(110) Mo2ZnO4 surface in Ima2, no. 46; BEEF-vdW, on RPBE's structures; O adsorption energy (BEEF-vdW): -1.25 eV; N adsorption energy (BEEF-vdW): -0.21 eV; nitrogen adsorption energy minus oxygen adsorption energy with the BEEF-vdW functional: 1.03 eV
tetragonal strontium titanium trioxide in I4/mcm, no. 140; the study of doping limits (r2SCAN, against HSE06's band edges); n-type Fermi-level limit below EC: -1.24 eV; p-type doping limit relative to the valence band maximum: 1.11 eV; lower of the two doping limits, each measured into the gap from its band edge: -1.24 eV
Cs8Sm7Ge8SbSe32 in P1; HSEsol (remark: 4f moments left out); total magnetic moment per atom: 0.0 μ_B/atom
Bi3TeO7 in C222_1, no. 20; r²SCAN; theoretical density: 8.54 g/cm^3; energy above the lowest-energy combination of other phases: 136 meV per atom; atomization energy per atom: 3.78 eV per atom; N(EF): 0.14 per eV per atom